Computed values

- kesterite Ag2ZnSnTe4: r2SCAN with spin-orbit coupling r2SCAN+SOC band gap 0.27 eV
- Ba3Ag4Sn4 [Immm, no. 71]: r2SCAN+rVV10 mass density 7.05 g/cc, energy relative to competing phases 82 meV per atom, cohesive energy E_c 3.47 eV atom⁻¹, total density of states (TDOS) at E_F 0.74 per eV per atom